Computed values

* C15 TaV2 (Fd-3m), r2SCAN structure: r²SCAN + Boltzmann transport with a constant mean free path (remark: not checked against measurements) three-axis average of the transverse orbital MR at a field-mean free path product of 100 T nm 2.9 %, three-axis average of the transverse orbital MR at a field-mean free path product of 1000 T nm 60 %, three-axis-averaged longitudinal orbital magnetoresistance at Bλ = 100 T·nm 1.4 %, three-axis-averaged longitudinal orbital magnetoresistance at Bλ = 1000 T·nm 20 %
* Zr5Sb4 (P6_3/mcm), r2SCAN structure: LAK + Boltzmann transport with a constant mean free path (remark: not checked against measurements) three-axis average of the transverse orbital MR at a field-mean free path product of 100 T nm 4.2 %, three-axis average of the transverse orbital MR at a field-mean free path product of 1000 T nm 68 %, three-axis-averaged longitudinal orbital magnetoresistance at Bλ = 100 T·nm 2.2 %, three-axis-averaged longitudinal orbital magnetoresistance at Bλ = 1000 T·nm 28 %